Crystal & Space group & Case & Theory & Remark & Result \\
\hline
gaseous RuOF4 & - & name: tetrafluorooxoruthenium & binary-encounter-Bethe (BEB) theory on Hartree-Fock orbitals with an ωB97M-V threshold & not checked against measurements; its ionization threshold is unsure; Hartree-Fock's electronic state may differ from DFT's & total electron-impact ionization cross section at 15 eV 0.101 Å²; total electron-impact ionization cross section at 20 eV 0.627 Å²; total electron-impact ionization cross section at 30 eV 3.06 Å²; total electron-impact ionization cross section at 50 eV 6.04 Å²; total electron-impact ionization cross section at 70 eV 7.41 Å²; total electron-impact ionization cross section at 100 eV 8.19 Å² \\
Si nitride Si-N bond cleavage by H₂F₃⁻ (Si(OH)₃-NHSiH₃ cluster, aqueous phase) & - & with 3 extra explicit water molecules and 1 M etchant, via an associative route & ωB97M-V/SMD//B3LYP-D4 & this method missed its lab check & Gibbs energy of the reactant complex relative to the separated reactants (25 °C) 7.8 kJ/mol; Gibbs energy of the first transition state relative to the separated reactants (Si-F forms, 25 °C) 50.9 kJ/mol; Gibbs energy of the intermediate relative to the separated reactants (adduct, 25 °C) -12.2 kJ/mol; Gibbs energy of the second transition state relative to the separated reactants (Si-N breaks, 25 °C) -8.4 kJ/mol; Gibbs energy of the product complex relative to the separated reactants (25 °C) -45.2 kJ/mol \\
gas-phase reaction Ge(tBu)Cl3 → GeHCl3 + Me2C=CH2 & - & - & transition-state theory on PBE0-D3(BJ) & not checked against measurements & log10 of the high-pressure rate constant in s⁻¹ (200 °C) -25.6; log10 of the high-pressure rate constant in s⁻¹ (300 °C) -18.7; log10 of the high-pressure rate constant in s⁻¹ (400 °C) -13.9 \\
Ru & P6₃/mmc & magnesium on the ruthenium sublattice at the γ_us configuration for (0001) slip by 1/3[1-100] & r²SCAN & - & Bader charge of Mg (on the site nearest the fault plane) 1.59 e; distance from Mg to its nearest atom (on the site nearest the fault plane) 2.658 Å; Bader charge of Mg (far from the fault) 1.60 e; distance from Mg to its nearest atom (far from the fault) 2.693 Å; relaxation volume (far from the fault) 2.3 Å³ \\
otherwise H-covered Si(001)-2×1 & - & reaction B2H6(g) → BH3* + BH3(g) (dissociative adsorption; one BH3 stays on the Si atom) at the two atoms of one dimer (bare Si and bare As), 2.36 nm² cell & r2SCAN+rVV10 & - & zero-point correction to the adsorption energy before reaction 0.02 eV; zero-point correction to the reaction energy (from the separated reactants to the separated products) -0.24 eV \\
polar o-phase (Pca21) Hf₀.₂₅Zr₀.₇₅O₂ containing uncompensated O vacancies at a site concentration of 6.25% & - & zero stress, single Zr₂₄Hf₈O₆₀ SQS, homogeneous polarization switching via Pbcm, O ions crossing the cation planes & r²SCAN & not checked against measurements & switching barrier 124.1 meV per formula unit; energy of the reversed state relative to the start, with the dopants left in place 12.8 meV per formula unit; spontaneous polarization (half the charge switched along c) 64.9 μC/cm² \\
a 2-atom Ti cluster on 4H-SiC(0001), with one H on each top Si atom & - & lowest form found, including any reaction with the surface & HSE06+D3(BJ)//r2SCAN+rVV10 & the same calculation in r2SCAN+rVV10 missed its lab check; it reacts with the surface, and a lower structure may well be missing & binding energy per atom against isolated adatoms (positive if bound) 1.67 eV; binding energy per atom against free atoms (positive if bound) 3.12 eV \\
gas-phase ion-pair formation e⁻ + HfMe(OMe) → Hf(OMe)⁺ + CH3⁻ + e⁻ & - & - & PBE0-D3(BJ)//ωB97X-D3(BJ) & not checked against measurements & thermochemical threshold energy at 0 K 9.07 eV \\
InP & - & indium vacancy (V_In), charge -3, atom: P with 3 In at 2.53 Å, 2.2 Å from the defect & r2SCAN ΔSCF & such values missed their lab check, which had only other elements; one k-point can split like atoms by about 0.3 eV & core-level P 2p binding-energy shift (relative to the perfect crystal) -1.23 eV; initial-state part of the P 2p shift (relative to the perfect crystal) -1.19 eV; final-state (screening) part of the P 2p shift (relative to the perfect crystal) -0.04 eV \\
orthorhombic Pca2_1 HfO₂:Y (6.25% of cation sites) with compensating vacancies on 1.56% and additional uncompensated vacancies on 1.56% of the O sites & - & zero pressure, single Hf₃₀Y₂O₆₂ SQS realization, lowest switching path found with all atoms free to move independently, 32 f.u. & PBEsol & not checked against measurements; a path that begins at a vacancy wasn't tried & switching barrier 49.0 meV per formula unit \\
β-Ga2O3 & C2/m & H migration by the interstitial mechanism, path: the lowest for long-range travel along one line, charge +1 & r²SCAN & not checked against measurements & migration barrier at a hydrostatic volume change of -1.5% 0.300 eV; migration barrier at a hydrostatic volume change of +1.5% 0.388 eV; migration barrier at -2% biaxial strain in the (001) plane 0.336 eV; migration barrier at +2% biaxial strain in the (001) plane 0.400 eV; migration barrier at -1% strain under uniaxial stress along [100] 0.338 eV; migration barrier at +1% strain under uniaxial stress along [100] 0.353 eV \\
rutile germanium(IV) oxide & P4$_2$/mnm, no. 136 & substitutional cerium on the germanium site & DD-RSH-CAM & - & distance from the Ce atom to its nearest neighbour, O (charge +1) 2.07 Å; displacement of the Ce atom from the lattice site (charge +1) 0.28 Å; distance from the Ce atom to its nearest neighbour, O (charge 0) 2.08 Å; displacement of the Ce atom from the lattice site (charge 0) 0.23 Å \\
reaction Mo((CH3)3CN)2(N(CH3)2)2* + O* → Mo((CH3)3CN)2(CH3NCH2)(N(CH3)2)* + OH* on Mo(111) & - & - & harmonic transition-state theory on rev-vdW-DF2 & this method missed its lab check on barriers & log10 of the forward rate constant in s⁻¹ (200 °C, per site at unit coverages) 7.2; log10 of the forward rate constant in s⁻¹ (300 °C, per site at unit coverages) 8.1; log10 of the forward rate constant in s⁻¹ (400 °C, per site at unit coverages) 8.8; log10 of the backward rate constant in s⁻¹ (300 °C, per site at unit coverages) 5.5 \\
amorphous HfO₂ film surface with an areal OH density of 6.7/nm² & - & reaction [C2H5O]* + Hf(OtBu)4 → OtBu* + [C2H5O]Hf(OtBu)3 (Hf(OtBu)4 = tetrakis(tert-butoxo)hafnium) at a full inhibitor layer of ethanol (bound by EtOH + OH* → C2H5O* + H2O; 5.9 per nm²), 1.19 nm² supercell, gas pressure 10 Pa & transition-state theory on HSE06-D3(BJ)//r2SCAN+rVV10 & not checked against measurements; from a constrained structure, not a true saddle; in the adsorbed product the ligand only bridges to the surface; one patch of a glass that a learned potential made; the constraint may raise the top; with estimated vibrations & log10 of the reverse rate constant in s⁻¹ (250 °C) 9.6 \\
clean NiAl(110) surface & - & surface Al atom (bonded to 6 Ni and 4 Al, and to W of the adsorbate; 0.1 Å above the adsorbate-free surface's top heavy atom) beside reacted W(CO)6 (split into C5O5W (on Al and Ni) and CO (on Ni)), θ = 1.08 nm⁻² & PBEsol ΔSCF on r2SCAN+rVV10 geometries & its lab check passed, but had no case like this; other products may be lower & core-level Al 2p3/2 binding-energy shift (relative to the substrate's own line) 0.00 eV \\
polar orthorhombic (Pca21) Hf0.5Zr0.5O2 with La on 6.25% of the cation sites and compensating vacancies on 1.56% of the O sites & - & stress-free, one quasi-random Hf15Zr15La2O63 cell, uniform polarization reversal through the tetragonal structure & PBEsol & the same calculation in r2SCAN+rVV10 missed its lab check; the tetragonal structure is distorted; real films switch at far lower fields & intrinsic coercive field from the path's steepest slope (forward) 16.9 MV/cm; intrinsic coercive field from the path's steepest slope (backward) 7.5 MV/cm \\
non-crystalline In–Ga–Zn oxide with [In]:[Ga]:[Zn] = 1:1:4 & - & O atom (bonded to 2 In and 2 Zn; 3.54 Å from the defect) at an O vacancy (charge 0; the missing O was bonded to 2 In and 2 Zn; nearest metals In at 1.8 Å, In at 2.2 Å, Zn at 2.4 Å, Zn at 3.0 Å and Zn at 3.4 Å) & LAK on r2SCAN geometries & such values missed their lab check; a learned potential made the glass; it may ionize in a larger cell & quadrupole coupling C_Q of ¹⁷O 2.18 MHz \\
CFO adsorbed on W(110) & - & - & optB88-vdW//rev-vdW-DF2 & the same calculation in rev-vdW-DF2 missed its lab check & formation energy (against H2O(g), CH4(g), HF(g) and H2(g)) 0.68 eV \\
amorphous InGaZnO₄ with a low mass density of 5.53 g cm⁻³ & - & O atom (bonded to 3 In and 1 Zn at 2.12 to 2.18 Å), quenched structure 6, no defects & r²SCAN & such values missed their lab check; a learned potential made the glass & quadrupole coupling C_Q of ¹⁷O 2.54 MHz; field-gradient asymmetry η 0.23 \\
Ti atom at an interstitial site inside a suspended 2H-WS₂ monolayer & - & - & dielectric-dependent range-separated hybrid r2SCAN & the same atoms are lower as another defect; such values missed their lab check & transition level above valence band (-1/-2) 3.05 eV; transition level below conduction band (-1/-2) -0.12 eV; transition level relative to the vacuum level (-1/-2) -3.38 eV \\
bare α-Al2O3(0001) & - & C atom (bonded to H and 3 F) of intact adsorbed CHF3, coverage 0.73 per nm² & r2SCAN ΔSCF on r2SCAN+rVV10 geometries & not checked against measurements; less sure, as electrons probably drifted into a level that the hole pulls down & core-level C 1s binding-energy shift (relative to C bonded to H and 3 F in gaseous CHF3) -0.86 eV; final-state (screening) part of the C 1s shift (relative to C bonded to H and 3 F in gaseous CHF3) -1.45 eV \\
Si₀.₅Ge₀.₅(100) with each Si–Ge dimer capped by OH at Si and H at Ge, alternating sides along the row & - & etch step (*Ge)(*GeH)(*Si)Si(OH) + HCl(g) → (*Ge)(*GeH)SiCl(OH) + *SiH (HCl breaking the Si-Si back bond), Si site with initial bond lengths Si–O 1.66 Å, Si–Si 2.36 Å, Si–Ge 2.40 and 2.47 Å, cleavage of the 2.36 Å bond, 1.22 nm² surface cell & HSE06-D3(BJ)//r2SCAN+rVV10 & r2SCAN+rVV10 missed its lab check on barriers; a lower path may exist; one random arrangement of the alloy & activation barrier (from the adsorbed state) 1.51 eV; transition-state energy (relative to the separated reactants) 1.01 eV; reverse barrier 1.55 eV \\
cubic diamond (C) & - & indium at a substitutional site (In_C), charge state +1, 2 unpaired electrons & HSE06 & rough, as its spin state depends on the k-points & on-site force constant of In (softest direction) 34.3 eV/Å²; on-site force constant of In (intermediate direction) 34.3 eV/Å²; on-site force constant of In (stiffest direction) 49.9 eV/Å² \\
native cobalt oxide, modelled as wurtzite CoO(0001) with 5.7 bridging OH/nm² & - & reaction Ru(EtCp)2 → C14H17Ru* + H* (by C-H scission, and then H2O leaves to the gas, taking the surface's OH with it; Ru(EtCp)2 = bis(ethylcyclopentadienyl)ruthenium), 1.40 nm² supercell, gas pressure 10 Pa & transition-state theory on rev-vdW-DF2//r2SCAN+rVV10 & this method missed its lab check on sticking probabilities; an approximate top, which may be no true saddle; an upper limit; other bonds change too; this method nearly closes the oxide's gap & log10 of the net rate per site in s⁻¹, ignoring competing reactions (150 °C) -1.8; log10 of the net rate per site in s⁻¹, ignoring competing reactions (250 °C) -1.0; log10 of the net rate per site in s⁻¹, ignoring competing reactions (350 °C) -0.6; log10 of the net rate per site in s⁻¹, ignoring competing reactions (450 °C) -0.4 \\